First-principles data

1. W7Mo in R-3m: r²SCAN shear modulus G 158 GPa, elastic modulus 406 GPa
2. monoclinic Pb3UO6 in C2/c: PBEsol shear modulus G 22 GPa, elastic modulus 55 GPa
3. Cu2WTe2Se2 in Fmm2: r²SCAN shear modulus G 14 GPa, elastic modulus 34 GPa
4. monoclinic K5InMo4O16 in C2/c: r²SCAN shear modulus G 19 GPa, elastic modulus 49 GPa
5. rhombohedral Cs4MgCl6 in R-3c: r2SCAN+rVV10 shear modulus G 10 GPa, elastic modulus 25 GPa
6. hexagonal Li2YPt3 in P6/mmm: r²SCAN shear modulus G 54 GPa, elastic modulus 141 GPa
7. hexagonal ErNb4Se8 in P63/mmc: r2SCAN+rVV10 shear modulus G 46 GPa, elastic modulus 113 GPa
8. Sc6Ge7Br in Cmcm: r2SCAN+rVV10 shear modulus G 53 GPa, elastic modulus 129 GPa
9. Mg2HgTe3 in Pnnm: r2SCAN+rVV10 shear modulus G 12 GPa, elastic modulus 31 GPa
10. monoclinic Ti2Co2AlSi in P21/m: r²SCAN shear modulus G 72 GPa, elastic modulus 184 GPa
11. Rh2ZnTe in R-3m: r²SCAN shear modulus G 39 GPa, elastic modulus 107 GPa
12. rhombohedral Ba4CuZn3Si19 in R3c: r²SCAN shear modulus G 38 GPa, elastic modulus 98 GPa
13. monoclinic Sc5Hf2B13 in Pm: r²SCAN shear modulus G 153 GPa, elastic modulus 362 GPa
14. W9FeAl in P4/nmm: r²SCAN shear modulus G 149 GPa, elastic modulus 377 GPa
15. ThTaC2 in Pnma: PBEsol shear modulus G 122 GPa, elastic modulus 309 GPa
16. cubic Os2TaAl in Fm-3m: r²SCAN shear modulus G 163 GPa, elastic modulus 413 GPa
17. Ba5IrO8 in P-1: r²SCAN shear modulus G 30 GPa, elastic modulus 79 GPa
18. trigonal TaWB in P3m1: r²SCAN shear modulus G 105 GPa, elastic modulus 277 GPa
19. monoclinic Ti2WO7 in P21/m: r2SCAN+rVV10 shear modulus G 64 GPa, elastic modulus 160 GPa
20. hexagonal Y3Zr3AuBi2 in P-62m: r²SCAN shear modulus G 43 GPa, elastic modulus 109 GPa
21. spinel cadmium thioindate: r2SCAN+rVV10 shear modulus G 24 GPa, elastic modulus 65 GPa
22. CuZr2N2Se2 in P2/m: PBEsol shear modulus G 42 GPa, elastic modulus 111 GPa
23. NaLiIn2Te4 in R-3m: r2SCAN+rVV10 shear modulus G 23 GPa, elastic modulus 56 GPa
24. monoclinic yttrium oxide hydroxide: r²SCAN shear modulus G 60 GPa, elastic modulus 155 GPa